DFT results

MgCoCrS4 (Imma), Bi substituting for S (next to 2 Co, 1 Cr and 1 Mg), 1 in 16 | TM (remark: doubtful) | net spin moment of the cell: 7 μB | largest spin moment on one atom: 3.035 μB
sphalerite ZnTe, platinum at the zinc position, sublattice concentration 1/16 | LDA (remark: doubtful: the moment doesn't fit the electron count, so bands are partly filled on this k-mesh) | net spin moment of the cell: 0.810 μB | largest spin moment on one atom: 0.261 μB